Calculated properties

Task: estimate the r2SCAN ΔSCF on r2SCAN+rVV10 geometries result for a surface Ru atom (bonded to 9 Ru, and to Zn of the adsorbate; level with the adsorbate-free surface's top heavy atom; one of 3 alike) beside the adsorbed product of the step ZnEt* → Zn* + Et* (earlier: ZnEt2 dissociates at its bond to Et) on clean (0001) surface of ruthenium (coverage 0.99 per nm²) (remark: its lab check passed, but had no case like this; the product may have lower forms).
Answer: Ru 3d5/2 core-level binding energy relative to EF (calibrated against one experimental peak) 279.60 eV, Ru 3d5/2 BE shift from the substrate signal -0.40 eV, initial-state term of ΔEB(Ru 3d5/2) relative to the substrate line -0.33 eV and ΔBE_final(Ru 3d5/2) vs. substrate peak -0.07 eV